First-principles data

1. amorphous In-Ga-Zn oxide (In:Ga:Zn = 1:4:1), O atom (neighbours In at 2.01 Å (which has 5 O), In at 2.05 Å (5 O), In at 2.25 Å (5 O); 2.59 Å from the defect) at an O vacancy (charge +1; the missing O was bonded to 3 In and 1 Ga; nearest metals Ga at 1.9 Å, In at 2.3 Å, In at 2.6 Å, In at 2.6 Å and Ga at 3.2 Å): HSE06 on r2SCAN geometries (remark: a learned potential made the glass; this form is never the stable one in HSE06) site-projected s spin magnetisation (PAW sphere) 0.005 electrons, p contribution to the atom's net spin in its projector augmented-wave (PAW) sphere 0.054 electrons
2. In-Ga-Zn oxide (amorphous, 2:1:1 metal atomic ratio), O atom (bonded to 2 In, 1 Ga and 1 Zn; 2.68 Å from the defect) at interstitial H (charge -1; as H on metal; nearest metals Ga at 1.8 Å, In at 2.1 Å, Zn at 2.6 Å, Zn at 2.7 Å and In at 3.0 Å): r2SCAN (remark: such values missed their lab check; a learned potential made the glass; usually not the lowest form at this charge) ¹⁷O quadrupole coupling C_Q (eQV_zz/h) 3.48 MHz, EFG asymmetry parameter η 0.40
3. near-interface Ge dangling bond with three Ge–Si back bonds in the SiO₂/unstrained Si₀.₇₅Ge₀.₂₅(001) system, 0.6 Å into the Si0.75Ge0.25 from interface 2, Fermi level at the VBM of Si0.75Ge0.25, against H2 molecules: HSE06 (remark: one site in one model; not checked against measurements) formation energy starting from the H-saturated site, charge state q = +1 1.35 eV, formation energy starting from the H-saturated site, charge state q = 0 1.02 eV, formation energy starting from the H-saturated site, charge state q = -1 1.33 eV
4. cyclo[CH₂CH₂CH₂CH₂CH₂CH₂CH₂CH₂]* → cyclo[CH₂CH₂CH₂CH₂CH₂CH₂CH₂CH]* + H* on Si-terminated IrSi(011) (b < a < c): harmonic transition-state theory on r2SCAN+rVV10//rev-vdW-DF2 (remark: the same calculation in rev-vdW-DF2 missed its lab check on barriers) 200 °C forward rate constant, log10(k/s⁻¹) 3.5, 300 °C forward rate constant, log10(k/s⁻¹) 5.0, 400 °C forward rate constant, log10(k/s⁻¹) 6.1, log10 of the site-normalized backward rate constant in s⁻¹ at unit coverages, 300 °C 0.0, log10 of the reactive uptake coefficient per gas-surface collision at T = 300 °C -5.1
5. Mg–Nb pair (neutral atoms, isolated), energies in the center-of-mass system, collision at zero impact parameter, lowest state found: scalar-relativistic CCSD(T) (remark: not checked against measurements; less sure, as one determinant describes the pair poorly) closest-approach distance at 300 eV 0.719 angstrom
6. intermetallic Li₂PdGa (#216), structure optimized with r2SCAN: r2SCAN + SOC ρλ at constant λ 8.29 ×10⁻¹⁶ Ω m²
7. Ru(0001) (clean) vs. a-HfO₂ (6.7 OH nm⁻²), initial uptake of dichlorobis(cyclopentadienyl)hafnium after the inhibitor bis(dimethylamino)dimethylsilane (100 Pa; a layer with a one-molecule gap in each cell wherever it stays), gas-phase precursor at a pressure of 10 Pa: transition-state theory on rev-vdW-DF2//r2SCAN+rVV10 (no better than guessing on published processes) (remark: this method missed its lab check on sticking probabilities; first steps on ideal surfaces, not a film's selectivity; one patch of a glass that a learned potential made; the limits are for a further step that takes 1 s or no time; this approach missed its lab check on selectivity; uptake on HfO2 is rough; uptake on Ru(0001) is rough) lower bound on log10(r_uptake on Ru(0001) / r_uptake on HfO₂) at 150 °C -1.5, lower bound on log10(r_uptake on Ru(0001) / r_uptake on HfO₂) at 250 °C -3.9, lower bound on log10(r_uptake on Ru(0001) / r_uptake on HfO₂) at 350 °C -5.5, maximum log10 ratio of uptake rates, Ru(0001) over HfO₂, at 150 °C (upper bound) 6.3, maximum log10 ratio of uptake rates, Ru(0001) over HfO₂, at 250 °C (upper bound) 4.8, maximum log10 ratio of uptake rates, Ru(0001) over HfO₂, at 350 °C (upper bound) 3.7
8. clean W(110) surface, surface W atom (bonded to 10 W, and to O, C and Mo of the adsorbate; 0.1 Å above the adsorbate-free surface's top heavy atom) beside the adsorbed product of the step Mo(CO)6 → Mo(CO)5* + CO*, adsorbate coverage of 0.88 per nm²: RPBE ΔSCF on r2SCAN+rVV10 geometries (remark: its lab check passed, but had no case like this; the product may have lower forms) W 4f7/2 XPS peak position on a Fermi-referenced binding-energy scale calibrated with one measured line 31.44 eV, W 4f7/2 core-level shift with respect to the substrate line 0.05 eV
9. cristobalite-like GeSe₂ (#122), Fᵢ: HSE06 (remark: a lower state may be missing; the host's gap may be too narrow; this method missed its lab check) transition level ε(-1/+1) measured from the VBM 1.09 eV, transition level ε(-1/+1) measured down from the CBM 1.39 eV
10. a-Ta₂O₅ with a surface OH coverage of 4.7 per nm², reaction HfCp(OMe)3 → HfC8H14O3(H)* (in which the surface's O-H bond parts, with what it took from the surface in brackets; HfCp(OMe)3 = (cyclopentadienyl)trimethoxohafnium), 1.27 nm² supercell: HSE06-D3(BJ)//r2SCAN+rVV10 (remark: not checked against measurements; one patch of a glass that a learned potential made; the slab has a lower form) energy change of reaction from isolated reactants to adsorbed products -2.48 eV
11. monoclinic (P21/c) ZrO2 with Ca on 6.25% of the cation sites and W on 6.25% of the cation sites, stress-free, one quasi-random Zr28Ca2W2O64 cell: PBEsol (remark: not checked against measurements) minimum pseudocubic lattice parameter 5.132 angstrom, second-longest pseudocubic lattice parameter 5.215 angstrom, longest pseudocubic axis 5.291 angstrom
12. adsorbed CH₃Cl on ε-TaN(10-11) (N termination): rev-vdW-DF2 (remark: this method missed its lab check on binding energies) Gibbs free energy change on adsorption (harmonic) at 200 °C and 10 Pa 0.00 eV, Gibbs free energy change on adsorption (harmonic) at 300 °C and 10 Pa 0.22 eV, Gibbs free energy change on adsorption (harmonic) at 400 °C and 10 Pa 0.44 eV
13. reactant-side complex (gas-phase protolysis, BCl₃ + N₂H₄ → BCl₂NHNH₂ + HCl), spin multiplicity 1: ωB97X-D3(BJ) entropy difference ΔS vs. free reactants (298 K, 1 bar) -164.5 J/(mol K), Hirshfeld charge of the first reactant fragment -0.40 e
14. TiN(111) bearing a full monolayer of O on the next N sites, one third of them capped with H, vs. amorphous SiO₂ at 4.1 OH/nm², initial uptake of HfI4 with no inhibitor, gas-phase precursor at a pressure of 10 Pa: transition-state theory on optB88-vdW//r2SCAN+rVV10 (no better than guessing on published processes) (remark: r2SCAN+rVV10 missed its lab check on sticking probabilities; first steps on ideal surfaces, not a film's selectivity; one patch of a glass that a learned potential made; the reference surface relaxed to a lower form; the slab has a lower form; this approach missed its lab check on selectivity) decades of uptake selectivity, oxidised TiN over SiO₂, at 150 °C 0.0, decades of uptake selectivity, oxidised TiN over SiO₂, at 250 °C 0.0, decades of uptake selectivity, oxidised TiN over SiO₂, at 350 °C 0.0
15. gaseous InClI, name: chloroiodoindium: r2SCAN-D4//ωB97X-D3(BJ) (remark: not checked against measurements; probably a little low, as the bonds to iodine come out too short) vertical electron affinity 2.54 eV, VDE of the anion 3.41 eV
16. Nb/N co-substituted polar orthorhombic ZrO₂, Nb at 6.25% of the cation sublattice and N at 3.12% of the anion sublattice, σ = 0, Zr₃₀Nb₂O₆₂N₂ SQS (one configuration), monodomain, direction 1 = longest axis, direction 3 = +P defined from the fluorite structure: r2SCAN (remark: not checked against measurements) elastic constant C44 85 GPa, elastic constant C55 80 GPa, elastic constant C66 116 GPa
17. gaseous TaF5(PH3), name: pentafluoro(phosphine)tantalum: ωB97M-V without VV10//ωB97X-D3(BJ) dipole moment 4.47 D
18. wurtzite-type AlN with lanthanum substituted on 16.7% of the cation sites, film orientation (0001), +1% biaxial strain, Al₄₀La₈N₄₈ simulation cell, one quasi-random structure: LDA (remark: not checked against measurements) ε_11^S (static, ⊥ c) 11.86, static dielectric constant along c at fixed strain 13.86
19. gas-phase reaction EtCpH → cyclo[C(CHCH3)CHCHCHCH] + H2, EtCpH: 1-ethylcyclopentadiene: transition-state theory on r2SCAN-D4//PBE0-D3(BJ) with Lindemann falloff (remark: the same calculation in ωB97M-V missed its lab check on main-group rates) log10 of the rate coefficient in s⁻¹ at 300 °C with N₂ as bath gas at 100 Pa -19.7
20. Si₂Cl₆/NiSi(010), clean surface, Pnma setting (b shortest), 0.89 intact molecules per nm²: vdW-DF2 (remark: not checked against measurements; the thin slab distorts; the surface is metastable, as it has a lower form; at best metastable, as a reacted form is lower in r2SCAN+rVV10) E_ad (negative values indicate attraction to the surface) -0.50 eV
21. m-HfO₂, Pb_{Hf}, net spin moment: 0 μB for charge 0, 1 μB for charge -1: HSE06 (remark: one charge is never the lowest (negative U); the host also self-traps holes; such barriers missed their lab check, and real ones can be far lower) classical hole capture barrier at charge -1 from the configuration coordinate diagram 1.31 eV, Marcus-theory energy barrier to hole capture, initial charge -1 1.02 eV
22. beta-Si3N4 (P63/m), B on Si's site next to P on Si's site, in its lowest form at each charge: HSE06 (remark: the supercell may bias an open shell's anisotropy; not checked against measurements) lowest principal elastic dipole moment at charge +1 and E_F = E_v (positive sign: defect expands the lattice) -22.1 eV, middle eigenvalue of the elastic dipole tensor, charge state +1, E_F at the valence band maximum (positive for lattice expansion) -13.5 eV, elastic dipole tensor, max. principal value (q = +1, E_F at VBM, > 0 for expansion) -12.3 eV
23. gas-phase dissociative electron attachment e⁻ + Nb(OMe) → Nb⁻ + OCH3: ωB97M-V//ωB97X-D3(BJ) (remark: not checked against measurements; an atom's spin-orbit lowering may be too small) thermochemical threshold at 0 K 3.43 eV
24. underdense amorphous InGaZnO₄ of density 4.75 g/cm³, Ga atom (neighbours O at 1.83, 1.89 and 1.96 Å; H at 1.57 Å; nearest metal Ga at 3.00 Å; 1.57 Å from the defect) at an O vacancy holding two H (charge +2; as one H on metal and a hydroxyl; the missing O was bonded to 1 Ga and 2 Zn; nearest metals Ga at 1.8 Å, Zn at 2.5 Å, Zn at 2.8 Å, In at 3.1 Å and Ga at 3.7 Å): r2SCAN ΔSCF (remark: not checked against measurements; a learned potential made the glass; without the cell's charged background, about 0.2 eV higher per unit of positive charge) Ga 2p binding energy relative to the average for gallium in the defect-free film 1.21 eV